compound	symmetry	system	functional	remark	result
F on O's site in amorphous InGaZnO4 (cooled at 3 K/ps)	-	at an O site originally bonded to Zn at 1.98 Å, In at 2.15 Å, In at 2.17 Å, In at 2.19 Å	HSE06 (relaxed in HSE06)	a learned potential made the glass; not checked against measurements; one site in one model	Fermi level, counted upwards from the conduction band minimum, at which the ion takes two electrons and parts into a neutral O vacancy and a distant ion (charge +1) 0.80 eV
bare tetragonal SrTiO3(001), SrO-ended	-	ordered monolayer of the carboxylic acid C19H38O2 (R-COOH → RCOO* + H*, R = octadecyl, H* on a surface anion), 4.95 molecules per nm², 3 per cell	BEEF-vdW on rev-vdW-DF2 geometries	not checked against measurements	reaction energy per molecule relative to the uncoated surface and gas-phase molecules (negative = favorable) -2.97 eV
θ-Al2O3	C2/m	Mg on Al's site next to a vacancy of O, in its lowest form at each charge	HSE06 hybrid DFT	not checked against measurements	E_f(strained) − E_f(unstrained) for q = +1 at E_F = E_VBM, hydrostatic ΔV/V_0 = -1.5% 94 meV; E_f(strained) − E_f(unstrained) for q = +1 at E_F = E_VBM, hydrostatic ΔV/V_0 = +1.5% -104 meV; change in defect formation energy at -2% biaxial strain in the (001) plane for charge state +1, with the Fermi level at the VBM -21 meV; change in defect formation energy at +2% biaxial strain in the (001) plane for charge state +1, with the Fermi level at the VBM -87 meV; ΔE^f (q = +1, E_F = E_v, σ ∥ [100], ε = -1%) -8 meV; ΔE^f (q = +1, E_F = E_v, σ ∥ [100], ε = +1%) -2 meV
a shorted capacitor of wurtzite Ga0.67Sc0.33N (0001) between Hf-ended HfN(111) electrodes	-	8 cation planes thick, ordered alloy with zigzag chains of the rarer cation, rock-salt HfN strained to fit the film, single domain	r2SCAN+rVV10	not checked against measurements; an interface reacted; sensitive to the k-mesh	D (mid-film) 115.7 μC/cm2
unsupported (100) nanosheet comprising 6 cationic layers of orthorhombic Pca21-ZrO2	-	polar axis c, 1×2 cell, bare, doped with 1 Al for Zr and 1 F for O per 51 Å² cell, dopants in the outermost cation layer	PBEsol on r2SCAN+rVV10 geometries	the same calculation in r2SCAN+rVV10 missed its lab check; the doped film is only metastable; the doped film is only metastable with the dopants in the middle	segregation energy E_seg relative to the slab centre (negative = favourable) -1.408 eV per Al
reaction Si2H6* → 2 SiH3* on Co/Si-terminated CoSi(100) precovered with 3.2 Me-amd per nm²	-	1.56 nm² cell, Me-amd: N,N'-dimethylacetamidinate	harmonic transition-state theory on r2SCAN+rVV10//rev-vdW-DF2	the same calculation in rev-vdW-DF2 missed its lab check on clean surfaces' barriers; the layer has a lower arrangement that the search missed; the saddle has no imaginary mode on a rigid slab; the slab's lower magnetic state isn't used	log₁₀(k_−1/s⁻¹), reverse step, per site with θ = 1 for each reacting adsorbate, T = 300 °C 4.1; log10 of the reactive sticking coefficient at 300 °C, neglecting site blocking by the layer 0.0
F-doped amorphous In-Zn-O (one F_O, In:Zn = 1:2)	-	at an O site originally bonded to Zn at 1.95 Å, In at 2.15 Å, In at 2.23 Å, Zn at 2.46 Å, In at 2.48 Å	HISS	a learned potential made the glass; not checked against measurements; one site in one model	O-vacancy filling reaction energy vs. ½F2 (q_empty = 0, q_filled = +1, E_F at CBM, favorable below zero) -5.70 eV; O-vacancy filling reaction energy vs. ½F2 (q_empty = +2, q_filled = +1, E_F at CBM, favorable below zero) -4.43 eV
the gas-phase protolysis PtF6 + HI → PtF5I + HF	-	-	ωB97X-D3(BJ)	-	S(products) − S(reactants) at 298 K and 1 bar 18.7 J/(mol K); zero-point energy difference (products minus reactants) 3.7 kJ/mol
W(110) with 0.9 Cl per nm² on its terrace	-	etch step *WCl2 + *Cl → WCl3(g) (the W is an adatom, and takes Cl from the terrace), 1.13 nm² cell	transition-state theory on RPBE//r2SCAN+rVV10	not checked against measurements; a higher saddle may lie on the way; the products lie above the transition state	decimal logarithm of the rate constant for surmounting the barrier (s⁻¹) at T = 25 °C -7.2; decimal logarithm of the rate constant for surmounting the barrier (s⁻¹) at T = 250 °C 1.6; decimal logarithm of the rate constant for surmounting the barrier (s⁻¹) at T = 600 °C 6.2
diamond cubic Si	Fd-3m	Sb on Si's site next to Se on Si's site, in its lowest form at each charge	HSE06 hybrid DFT	-	E_f(strained) − E_f(unstrained) for q = +1 at E_F = E_VBM, hydrostatic ΔV/V_0 = -1.5% 143 meV; E_f(strained) − E_f(unstrained) for q = +1 at E_F = E_VBM, hydrostatic ΔV/V_0 = +1.5% -142 meV; change in defect formation energy at -2% biaxial strain in the (001) plane, most favorable orientation, charge state +1, Fermi level at the VBM 307 meV; change in defect formation energy at +2% biaxial strain in the (001) plane, most favorable orientation, charge state +1, Fermi level at the VBM -96 meV; formation energy at -1% strain under [110] uniaxial stress relative to the unstrained crystal, charge state +1, energetically most favourable orientation, Fermi level at the valence band maximum 90 meV; formation energy at +1% strain under [110] uniaxial stress relative to the unstrained crystal, charge state +1, energetically most favourable orientation, Fermi level at the valence band maximum -58 meV
Zn diffusion along the Σ11 (113)[1-10] symmetric tilt grain boundary in fcc Ir	-	-	RPBE	the same calculation in r2SCAN missed its lab check	E_segr vs the solute in its ground-state site in bulk Ir (<0 = bound) -0.23 eV
wurtzite aluminum nitride	-	Li on the Al site complexed with Ti on the Al site (Li_Al–Ti_Al), charge -2, spin 1/2, about Cs symmetry, nucleus: Al with 4 N at 1.86 to 1.92 Å, 3.26 Å from the atom with the most spin, mean of 2 alike	r2SCAN on HSE06 geometries	the isotropic part lacks core polarization	isotropic hyperfine parameter a for ²⁷Al 12.4 MHz; ²⁷Al dipolar hyperfine coupling b (A_∥ = a_iso + 2b) 0.98 MHz
rhombohedral barium titanium oxide	-	K on the Ba site (K_Ba)	DD-RSH-CAM	a further charge may be stable; this method missed its lab check	max. stable charge state q 1 e; minimum stable charge state -1 e
CdMg3Te4	P-43m	Na on the Mg site (Na_Mg), an ordered alloy, with the pure elements as reservoirs	HSE06 hybrid DFT	a lower state may be missing; not checked against measurements	formation energy (E_F = E_g/2) 0.93 eV; defect charge state q (E_F at midgap) -1 e; defect formation energy at the valence band maximum (q = +1) 1.54 eV; defect formation energy at the valence band maximum (q = -1) 2.30 eV
α-cristobalite SiO2(101) at a hydroxyl coverage of 4.9 nm⁻² (one OH per silanol Si)	-	reaction O-In(acac)2* + H2O → O-In(OH)(acac)* + Hacac (co-reactant's ligand exchange; following O-H* + In(acac)3 → O-In(acac)2* + Hacac; the grafted In is bonded to one O and one OH of the surface), 1.63 nm² cell	r2SCAN+rVV10	-	saddle-point distance R(In···O) of the bond formed in the reaction 2.16 Å; H-O distance at the transition state (a bond that the reaction forms, shorter of two) 1.08 Å; H-O distance at the transition state (a bond that the reaction forms, longer of two) 1.12 Å; transition-state O-H bond length, shorter of the two bonds broken 1.32 Å; interatomic O-H distance at the TS for the longer of two bonds that break 1.39 Å; transition-state In-O bond length, shorter of the two bonds broken 2.20 Å
Al(N(CH3)2)Cl adsorbed on Al-terminated D023-ZrAl3(110)	-	-	RPBE//rev-vdW-DF2	the same calculation in rev-vdW-DF2 missed its lab check	formation energy referenced to solid Al and gas-phase CH4, NH3, HCl and H2 -0.06 eV